Calculated properties

Q: What does HSE06-D3(BJ) give for the band of the O-H stretch of weakly hydrogen-bonded OH bonded to Si (the higher in wavenumber of 2 such; 3 modes per cell) at the reacting site before the step O-H* + HfI4 → O-HfI3* + HI on α-cristobalite SiO2(101) with 4.9 single silanols per nm² (1.6 nm² cell) (remark: not checked against measurements)?
A: The out-of-plane IR intensity per cell is 18 km/mol.